Computed values

Formula  System  Method  Remark  Minimum energy thermochemically required for the reaction at 0 K [eV]
P⁺ + I + 2e⁻ channel of gas-phase PI electron ionization  -  B2GP-PLYP-D3(BJ)//ωB97X-D3(BJ)  not checked against measurements  12.47
EI fragmentation CH2FCN + e⁻ → [CN]⁺ + CH2F + 2e⁻ (gas phase)  parent molecule: fluoroacetonitrile  B2GP-PLYP-D3(BJ)//ωB97X-D3(BJ)  this method's mean absolute error is over its lab check's limit  19.08
gas-phase dissociative ionization e⁻ + B(iPr)Cl2 → B(iPr)Cl + Cl⁺ + 2 e⁻  -  ωB97M-V//ωB97X-D3(BJ)  not checked against measurements  18.29
AuCl⁻ formation from gaseous AuCl(CO) by electron-induced dipolar dissociation with loss of CO⁺  -  ωB97M-V//ωB97X-D3(BJ)  not checked against measurements  14.34